DFT results

| formula | symmetry | system | experiment | method | remark | result |
|---|---|---|---|---|---|---|
| zinc-blende GaSb | F-43m | (110) surface, 4.3 Å film | - | PET-MAD-S 1.6 (machine-learned potential) | - | surface energy 0.5 J/m2 |
| AlSc2Ga3P3N3 | Cm, monoclinic | - | - | MACE-MPA-0 (machine-learned potential) | - | volume 16 Å³/atom |
| NbAs2 | C2/m | (100) surface, 16.4 Å film | - | LDA | - | work function 5.0 eV |
| 1T-TaS2 | P-3m1 | - | TaS2 (phase not stated): formation enthalpy = -84.6 kcal/mol (298 K) | r2SCAN+D3(BJ) | - | formation energy -1.2 eV/atom |
| SnHfO4 | Cmmm, orthorhombic | neutral hafnium vacancy defect, 24-atom supercell, elemental reference states | - | LDA | - | formation energy 18.3 eV |
| WN | P-3m1, trigonal | neutral interstitial hydrogen atom, in the tungsten-rich limit, using a cell of 36 atoms | - | PET-MAD-S 1.6 (machine-learned potential) | - | formation energy 1.9 eV |
| GeSb2S4 | R3m, rhombohedral | neutral sulfur vacancy defect (site 4 of 4), 28-atom supercell, elemental reference states | - | SevenNet-0 (machine-learned potential) | doubtful: it includes the strain energy of another functional's geometry | formation energy 0.9 eV |
| bcc Mo | - | substitutional tungsten, 1-in-32 replacement | - | PBEsol | - | lattice constant a 3.132 Å; mean distance from the doped site to its 8 nearest neighbours 2.715 Å; change in volume per atom 0.090 % |